HSE06 at r2SCAN's lattice gives Ge_Ga–N_O in monoclinic gallium oxide (charge 0, at a 4-fold site of Ga and a 4-fold site of O, Cs symmetry) a bond length N-Ge (at the defect) of 1.786 Å.